Cu4Hf7S16 (space group R-3m) by r2SCAN+rVV10 → magnetic moment 0.0 μB/atom
Ca2Y2O5 (space group P63mc) by r2SCAN+rVV10 → magnetic moment 0.0 μB/atom